Calculated properties

With a mean-field microkinetic model on r2SCAN+rVV10//rev-vdW-DF2 (worse than guessing on published processes), we obtain for thermal ALD Co from (C5H5)Co(CO)2 and H2O on Co(0001) substrates (doses: 10 Pa for 2 s then 100 Pa for 10 s, with 5 s purges) (remark: this model missed its lab check; the model has no sink for the precursor's carbon, so any that stays limits growth; self-limited growth, with solid C favoured) a net Co growth per cycle (100 °C) of 1.6 atoms/nm² and a net Co growth per cycle (300 °C) of 4.2 atoms/nm².